Formula & Space group & System & Method & Remark & Result \\
\hline
cubic AuMo3 & Fm-3m & - & PBEsol & - & near-Fermi-level density of states (DOS, window half-width ≈ 0.4 eV) 1.152 states/eV per atom; highest zone-center phonon frequency of the computed cell 156.9 1/cm \\
Zr2CN & P4/mmm & - & PBE & - & near-Fermi-level density of states (DOS, window half-width ≈ 0.4 eV) 0.252 states/eV per atom \\
B2 Mo0.5W0.5 & Pm-3m & - & LAK & - & near-Fermi-level density of states (DOS, window half-width ≈ 0.4 eV) 0.444 states/eV per atom \\
tetragonal PbSr & P4/mmm & - & r2SCAN & - & near-Fermi-level density of states (DOS, window half-width ≈ 0.4 eV) 0.415 states/eV per atom \\
bcc K & - & - & WC & - & near-Fermi-level density of states (DOS, window half-width ≈ 0.4 eV) 0.765 states/eV per atom \\
rhombohedral Bi & R-3m & - & LDA & doubtful & near-Fermi-level density of states (DOS, window half-width ≈ 0.4 eV) 0.186 states/eV per atom \\
face-centered cubic Ti & - & - & PBEsol & - & near-Fermi-level density of states (DOS, window half-width ≈ 0.4 eV) 1.609 states/eV per atom; highest zone-center phonon frequency of the computed cell 235.4 1/cm \\
tetragonal AlTi & P4/nmm & m/n superlattice, m = 2, n = 2 & PBEsol & - & near-Fermi-level density of states (DOS, window half-width ≈ 0.4 eV) 0.899 states/eV per atom; isotropically averaged Drude plasma energy 4.474 eV; ħω_p,ab 4.515 eV; intraband plasma frequency ωp (E ∥ c) 4.390 eV; orientationally averaged ρλ figure of merit 10.26 10⁻¹⁶ Ω m²; product of resistivity and electron mean free path in the ab plane 9.684 10⁻¹⁶ Ω m² \\
tetragonal CdBaO2 & P4/mmm & - & PBE+D3 & doubtful & near-Fermi-level density of states (DOS, window half-width ≈ 0.4 eV) 0.121 states/eV per atom \\
tetragonal TaHfC2 & P4/mmm & - & PW91 & - & near-Fermi-level density of states (DOS, window half-width ≈ 0.4 eV) 0.259 states/eV per atom \\
cubic ReFe3Ti4 & Im-3m & - & PBEsol & - & near-Fermi-level density of states (DOS, window half-width ≈ 0.4 eV) 0.572 states/eV per atom; Hill-averaged shear modulus GH 105.0 GPa; Hill-averaged Young's modulus 271.2 GPa; highest zone-center phonon frequency of the computed cell 333.9 1/cm; E_mix (ref. TiRe and TiFe, both Pm-3m) 27.84 meV atom⁻¹; νH 0.291 \\
rock-salt HfC & Fm-3m & - & PBEsol & - & near-Fermi-level density of states (DOS, window half-width ≈ 0.4 eV) 0.150 states/eV per atom; isotropically averaged Drude plasma energy 3.541 eV; orientationally averaged ρλ figure of merit 27.29 10⁻¹⁶ Ω m² \\
cubic ScHf3N4 & Pm-3m & - & SCAN & doubtful & near-Fermi-level density of states (DOS, window half-width ≈ 0.4 eV) 0.246 states/eV per atom \\
cubic Pd3Ir & Pm-3m & - & PBEsol & - & near-Fermi-level density of states (DOS, window half-width ≈ 0.4 eV) 1.430 states/eV per atom; Hill-averaged shear modulus GH 97.23 GPa; Hill-averaged Young's modulus 258.1 GPa; highest zone-center phonon frequency of the computed cell 231.9 1/cm; alloy formation energy referenced to the Fm-3m phases of palladium and iridium 127.4 meV atom⁻¹; νH 0.327 \\
AuCu3-type Pd3La & - & - & optB88-vdW & - & near-Fermi-level density of states (DOS, window half-width ≈ 0.4 eV) 0.303 states/eV per atom \\
cubic Ta & Im-3m & - & r2SCAN & - & near-Fermi-level density of states (DOS, window half-width ≈ 0.4 eV) 1.248 states/eV per atom \\
ZrInN2 & P4/nmm & 2 + 2 superlattice & WC & - & near-Fermi-level density of states (DOS, window half-width ≈ 0.4 eV) 0.199 states/eV per atom \\
γ-MoC & P-6m2 & - & LDA & - & near-Fermi-level density of states (DOS, window half-width ≈ 0.4 eV) 0.225 states/eV per atom \\
MgPbSe2 & P4/mmm & - & PBEsol & - & near-Fermi-level density of states (DOS, window half-width ≈ 0.4 eV) 0.049 states/eV per atom; E_mix (ref. PbSe and MgSe, both Fm-3m) 118.8 meV atom⁻¹ \\
TaNb & Pm-3m & - & PBE & - & near-Fermi-level density of states (DOS, window half-width ≈ 0.4 eV) 1.374 states/eV per atom; Hill-averaged shear modulus GH 49.55 GPa; Hill-averaged Young's modulus 136.3 GPa; highest zone-center phonon frequency of the computed cell 190.8 1/cm; νH 0.376; speed of sound (longitudinal, polycrystalline) 4.465 km s⁻¹ \\
L12 Au3Pd & - & - & PBEsol & doubtful & near-Fermi-level density of states (DOS, window half-width ≈ 0.4 eV) 0.351 states/eV per atom \\
Rb2Na & P-3m1 & - & TPSS & - & near-Fermi-level density of states (DOS, window half-width ≈ 0.4 eV) 0.709 states/eV per atom \\
Pd & - & - & r2SCAN & doubtful & near-Fermi-level density of states (DOS, window half-width ≈ 0.4 eV) 1.578 states/eV per atom \\
cubic PbMg3Se4 & Pm-3m & - & r2SCAN & - & near-Fermi-level density of states (DOS, window half-width ≈ 0.4 eV) 0.025 states/eV per atom \\